When Ag2In2Te3Se (C2) is calculated with r2SCAN+rVV10 and r2SCAN, the Fröhlich α (electrons) is 0.146, the electron polaron stabilization energy is 3.0 meV, the polaron mass for electrons is 0.063 m_e, the Fröhlich electron-phonon coupling parameter for holes is 0.310, the polaron binding energy for holes is 6.5 meV and the averaged LO-phonon energy ELO is 21 meV.